Fe5Ni2ZnSb16 [P2/m] was studied in r²SCAN, where its net moment equals 0.00 μB per atom.
Bi<sub>8</sub>Ga<sub>15</sub>ZrP<sub>8</sub> [C2, no. 5] was studied in r2SCAN+rVV10 (remark: the magnetic order is undecided), where its net moment equals 0.03 μB per atom.
Within r²SCAN, ZnAg<sub>26</sub>F<sub>27</sub> [Fm-3m, no. 225] is found to have a net moment of 0.00 μB per atom.
AlGa<sub>14</sub>CoO<sub>24</sub> [P1, no. 1] was studied in r²SCAN, where its net moment equals 0.00 μB per atom.